monoclinic lanthanum oxyorthosilicate, H atom occupying an O lattice site (site 4 of 5), 1 out of 40 by DFT (r2SCAN) → net spin magnetic moment per cell 1 μ_B, maximum local spin moment 0.085 μ_B
cubic ScAgZnAl (F-43m, no. 216) by DFT (r2SCAN) → formation energy -0.35 eV/atom
monoclinic V6Pd3NiAg2 (C2/m, no. 12) by hybrid DFT (HSE06) → mean atomic volume 14.0 Å3/atom
hexagonal SrAgCu(11-20) surface (P-6m2, no. 187), t_film = 6.7 Å by DFT (r2SCAN) → work function 3.23 eV
cubic TaAl7 (Fm-3m, no. 225), neutral antisite Al on the Ta sublattice, supercell of 64 atoms by WC → DOS near E_F (about ±0.4 eV) 0.556 states/eV per atom
tetragonal Hf4NbC5(100) surface (I4/m, no. 87), t_film = 7.2 Å by DFT (r2SCAN) → computed band gap 0.00 eV
tetragonal MgCd2Hg2S5 (I-4m2, no. 119) by hybrid DFT (HSE06) → mean atomic volume 25.1 Å3/atom
monoclinic Hf4TiSSe9 (Cm, no. 8) by PET-OMAD-S+D3(BJ) (machine-learned potential) → mean atomic volume 21.6 Å3/atom
infinite-layer SrCuO2 (P4/mmm), V substituting for Sr, 1 in 8 by hybrid DFT (HSE06) (remark: doubtful) → ΔE_sub -0.27 eV
orthorhombic SrLaCo(100) surface (Cmcm, no. 63), t_film = 7.8 Å by hybrid DFT (HSE06) → magnetic moment per atom 0.23 μB per atom
orthorhombic EuIrSn2 (Cmcm, no. 63) by DFT (PBEsol) → mean atomic volume 22.3 Å3/atom
In3Se4 (R-3m), Ca substituting for In (3-fold site), 1 in 12 by r2SCAN+D3(BJ) (remark: doubtful) → DOS near E_F (about ±0.4 eV) 0.170 states/eV per atom
L21 TiCo2Al(110) surface, t_film = 6.1 Å by DFT-LDA (remark: doubtful: it includes the strain energy of another functional's geometry) → surface energy per unit area 2.60 J/m^2
RuAsSe (P21/c), (010) surface, 9.1 Å film by DFT (r2SCAN) → work function 4.67 eV
ZrSnSe4, neutral Se vacancy (site 1 of 3) in a sheet, 36-atom cell, from the pure elements by DFT (r2SCAN) (remark: doubtful) → defect formation enthalpy ΔH_f 2.83 eV
Ca2Zn2SO3 (Pmm2) by optB88-vdW+U → CBM effective mass 0.31 m0
rhombohedral ScAlCl6 (R3, no. 146), 2D form, 1-layer by r2SCAN+D3(BJ) → average nearest-neighbor distance 2.348 Å, thickness excluding van der Waals radii 2.726 Å, a 6.163 Å
monoclinic gallium(III) selenide (C2/m, no. 12), neutral missing Se atom (site 1 of 3), supercell of 30 atoms by HSE06+D3(BJ) → computed widest DOS gap near the Fermi level E_F 1.537 eV, computed occupied-unoccupied gap 1.537 eV [lab value: undoped Ga2Se3 (phase not stated): band gap 2.0 eV]
monoclinic V2CdCl6 (C2/m, no. 12) by rVV10 (remark: not the ground state; doubtful) → directionally averaged hole effective mass (harmonic mean) 5.305 m0
HfPtPd2Te8 (P3m1), neutral Pd-on-Te antisite (site 2 of 8), 36-atom cell by DFT (r2SCAN) → greatest distance moved by any host atom 0.275 Å
rhombohedral Mg2TeCl2 (R-3m, no. 166) by rVV10 → bulk modulus B_0 28 GPa
monoclinic CdZn3S2Se2(010) surface (Cm, no. 8), t_film = 9.9 Å by SOGGA → electron affinity χ 3.97 eV
Y6As5Bi (C2/m) by PET-OMAD-S (machine-learned potential) → mean atomic volume 24.8 Å3/atom
orthorhombic BeHg3Te4 (Amm2, no. 38), Br atom occupying a Te lattice site (next to 1 Be and 3 Hg), 1 out of 16 by SevenNet-l3i5 (machine-learned potential) → ΔE_sub -0.79 eV